{"formula": "CoSi2 in the type-B orientation on silicon with a substrate doping of 3 × 10²⁰ cm⁻³", "xc": "Our DFT code (PBE)", "ideal work of adhesion [J m⁻²]": 2.79, "depth of the Fermi level in the slab's own bands [eV]": 0.00, "log10 of the n-type specific contact resistance [Ω cm²]": -9.01, "decimal logarithm of the specific contact resistivity ρc on the p-doped semiconductor [Ω cm²]": -8.98}
{"formula": "Au on 1-plane BeTe on GaP(110)", "xc": "PBEsol", "ideal work of adhesion [J m⁻²]": 1.35}
{"formula": "TiC on 1.8 nm HfO2 and 0.74 nm SiO2, oxygen plane with 1 N", "xc": "PBEsol", "ideal work of adhesion [J m⁻²]": 5.27}
{"formula": "HfN on 2.5 nm HfO2 and 0.5 nm SiO2, oxygen plane with 3 C, contact plane with 2 Ta and 2 W, second plane with 1 C", "xc": "PBEsol rigid separation", "ideal work of adhesion [J m⁻²]": 8.89}
{"formula": "Σ5(210) grain boundary in copper with segregated boron", "xc": "Our DFT code (PBE)", "ideal work of adhesion [J m⁻²]": 2.67, "energy of segregation [eV per solute]": -1.20, "segregation energy of the least favorably bound solute [eV]": -1.20, "grain boundary expansion [Å]": 0.390}
{"formula": "NiSi2-contacted silicon with the Ir-first A-type interface and 1/3 Al occupancy of plane 0 at a doping level of 3×10²⁰/cm³", "xc": "PBE", "ideal work of adhesion [J m⁻²]": 2.30}
{"formula": "MoC/HfO2 (2.5 nm)/SiO2 (0.7 nm) with 2 Al in the cap plane", "xc": "PBEsol rigid separation", "ideal work of adhesion [J m⁻²]": 5.47}
{"formula": "Σ5(210) grain boundary in copper with segregated silver", "xc": "VASP (PBEsol)", "ideal work of adhesion [J m⁻²]": 2.75, "energy of segregation [eV per solute]": -0.539, "grain boundary embrittling potency [eV per solute]": 0.136, "segregation energy of the least favorably bound solute [eV]": -0.539}
{"formula": "PtSi2 on Si, type A, doped to 2.5 × 10²⁰ cm⁻³", "xc": "PBEsol", "ideal work of adhesion [J m⁻²]": 2.35, "depth of the Fermi level in the slab's own bands [eV]": 0.00}
{"formula": "NbN on 2.5 nm HfO2 and 0.4 nm SiO2, cap plane with 3 Sc, oxygen plane with 3 N", "xc": "PBE", "ideal work of adhesion [J m⁻²]": 4.30}
{"formula": "TiN on 1.8 nm HfO2 and 0.4 nm SiO2, cap plane with 1 Al, oxygen plane with 3 N", "xc": "PBE", "ideal work of adhesion [J m⁻²]": 7.03}
{"formula": "ZrN/HfO2 (2.3 nm)/SiO2 (0.7 nm) stack with 1 Ti and 1 Zr in the cap plane, 3 vacancies in the oxygen plane, 4 vacancies in the contact plane and 3 O in the second plane", "xc": "PBEsol rigid separation", "ideal work of adhesion [J m⁻²]": 6.10}
{"formula": "Σ5(210) grain boundary in copper with segregated oxygen", "xc": "VASP (PBEsol)", "ideal work of adhesion [J m⁻²]": 2.46, "energy of segregation [eV per solute]": -1.61, "segregation energy of the least favorably bound solute [eV]": -1.61, "grain boundary expansion [Å]": 0.522}
{"formula": "Σ = 5 (310) boundary in tungsten with two B segregants", "xc": "PBE", "ideal work of adhesion [J m⁻²]": 6.12, "segregation energy of the least favorably bound solute [eV]": -4.31, "grain boundary expansion [Å]": 0.463}
{"formula": "Σ5(310) grain boundary in copper with segregated niobium", "xc": "VASP (PBEsol)", "ideal work of adhesion [J m⁻²]": 3.75, "energy of segregation [eV per solute]": -1.38, "grain boundary embrittling potency [eV per solute]": -1.10, "segregation energy of the least favorably bound solute [eV]": -1.38}
{"formula": "NbC electrode on 2.2-nm-thick HfO2 and 0.4-nm-thick SiO2 with 1 aluminum atom(s) in the capping plane, 3 oxygen-plane and 4 contact-plane sites unoccupied, and 2 nitrogen atom(s) in the second plane", "xc": "PBEsol rigid separation", "ideal work of adhesion [J m⁻²]": 8.52}
{"formula": "Ti Σ7(21-30) GB + 2Ni", "xc": "Our DFT code (PBE)", "ideal work of adhesion [J m⁻²]": 3.43, "energy of segregation [eV per solute]": -1.03}
{"formula": "Au on BO2-terminated BaZrO3 under +0% strain with Ca in the oxide surface region and Ru as the first metal layer", "xc": "Our DFT code (PBEsol)", "ideal work of adhesion [J m⁻²]": 3.23}
{"formula": "Cu Σ5(210) GB with both B and Mo", "xc": "Our DFT code (PBE)", "ideal work of adhesion [J m⁻²]": 3.04, "energy of segregation [eV per solute]": -1.55, "grain boundary expansion [Å]": 0.910}
{"formula": "Zr-first Sc3Si5/Si interface with 1/3 Al in plane 1 and a doping concentration of 3 × 10²⁰ cm⁻³", "xc": "PBEsol", "ideal work of adhesion [J m⁻²]": 2.70, "depth of the Fermi level in the slab's own bands [eV]": 0.00}
{"formula": "Σ5(310) grain boundary in copper with segregated yttrium", "xc": "VASP (PBEsol)", "ideal work of adhesion [J m⁻²]": 3.32, "energy of segregation [eV per solute]": -2.13, "grain boundary embrittling potency [eV per solute]": -0.547, "segregation energy of the least favorably bound solute [eV]": -2.13}
{"formula": "WC/2.2 nm HfO2/0.5 nm SiO2 gate stack whose O layer contains 1 C and 2 N", "xc": "PBEsol rigid separation", "ideal work of adhesion [J m⁻²]": 7.96}
{"formula": "Cu Σ5(210) GB with both O and Ti", "xc": "PBE", "ideal work of adhesion [J m⁻²]": 1.69, "energy of segregation [eV per solute]": -1.93, "segregation energy of the least favorably bound solute [eV]": -2.62, "grain boundary expansion [Å]": 1.07}
{"formula": "Zr3Si5 contact to 3 × 10²⁰ cm⁻³ doped Si with 2/3 monolayer of Ga in atomic plane 2", "xc": "PBEsol", "ideal work of adhesion [J m⁻²]": 2.81}